DFT results

Co2 Se3 (space group No. 167)
functional: r2SCAN
elastic stiffness coefficient c33: 161.2 GPa
elastic stiffness coefficient c44: 86.57 GPa
Poisson's ratio ν_H in the Hill approximation: 0.251
longitudinal sound speed in the polycrystalline material: 5.458 km s⁻¹
polycrystalline shear wave velocity: 3.146 km s⁻¹
Debye temperature (elastic): 408.4 K

In8 S3 Se3 Te2 (space group No. 8)
functional: SevenNet-l3i5+D3(BJ) (machine-learned potential)
remark: without LO-TO splitting
highest-frequency Γ mode without LO–TO splitting: 268 cm⁻¹

RhPd3 (space group I4/mmm), (100) surface, 7.7 Å film
functional: LDA
remark: doubtful: the average over energy may be far from the value at the Fermi level itself, and can even change the other way
electronic density of states near the Fermi level (within about 0.2 eV): 1.928 states/eV per atom

C2 O6 Sr1 Zn1 (space group No. 148)
functional: MACE-MPA-0 (machine-learned potential)
elastic stiffness coefficient c44: 26.13 GPa
Poisson's ratio ν_H in the Hill approximation: 0.345